First-principles data

Formula  Space group  System  Theory  Remark  Result
monoclinic Ga3Ag2Y2  C2/m, no. 12  -  DFT-HSE06  -  formation energy -0.50 eV/atom
cubic AlCu4Sc  F-43m, no. 216  neutral Sc-on-Cu antisite defect, 24-atom supercell  DFT-HSE06  -  density of states within about 0.4 eV of the Fermi level 0.319 states/eV per atom
La2AgGa2  C2/m  neutral Ga-on-Ag antisite, 30-atom cell  DFT-r2SCAN  -  density of states within about 0.4 eV of the Fermi level 0.715 states/eV per atom
tetragonal AlMnSi (001)  P4/nmm, no. 129  5.7 Å slab  DFT-HSE06  doubtful  work function 4.42 eV